DFT results

With r²SCAN+rVV10, we obtain for rhombohedral AgBiSe2 (remark: without LO-TO splitting) a highest phonon wavenumber at q = 0 (without LO–TO splitting) of 160 cm-1.

Calculations on NaSbBr2F2 [C2/c] with r2SCAN yield a V/N of 22.7 A^3/atom.